r2SCAN-L gives GaIn$_3$Se$_3$S (Cm) a theoretical band gap of 0.9 eV.

GGA-PBEsol predicts that PtSrGe$_3$ (I4mm) (uniaxially strained by +3.6% along [001], zero transverse strain) has a theoretical band gap of 0.0 eV. Experimentally, unstrained PtSrGe3 (BaNiSn3 type, I4mm) has a band gap of 0 eV (a metal, no gap).

DD-PBE0 gives Ba$_2$AsPS$_6$ (R3) (lattice parameters set to Ca$_2$AsPS$_6$ values) a theoretical band gap of 2.3 eV.

HSE predicts that HfNb5 (Cmmm) (on the lattice of TaNb5) has a theoretical band gap of 0.0 eV.

HSEsol gives GaAg$_2$Y$_2$ (Cmmm) (lattice parameters set to Y$_2$Cu$_2$Ga values) a theoretical band gap of 0.0 eV.

rev-vdW-DF2 predicts that TaHf$_3$N$_4$ (Pmm2) (under uniaxial strain of +0.75% in the [100] direction) has a theoretical band gap of 0.0 eV.

DD-RSH-CAM+SOC gives AlInTeS5 (P1) (on the lattice of InGaTeS5) a theoretical band gap of 2.9 eV.

SCAN gives HfBaP$_2$ (R$\bar{3}$m) a theoretical band gap of 0.0 eV.